unsupported (001) nanosheet comprising 4 cationic layers of orthorhombic Pca21-HfO2, Ps along c, 1×2 surface mesh, O²⁻ added to and removed from the positive and negative faces respectively, 1 each per 52 Å² cell by r2SCAN+rVV10 (remark: not checked against measurements; it may have no barrier to the lower form; only metastable) -> average net cation charge from Bader analysis in cation layer 1, counted from the face with positive bound charge 2.57 e, average net cation charge from Bader analysis in cation layer 2, counted from the face with positive bound charge 2.64 e, average net cation charge from Bader analysis in cation layer 3, counted from the face with positive bound charge 2.66 e, average net cation charge from Bader analysis in cation layer 4, counted from the face with positive bound charge 2.58 e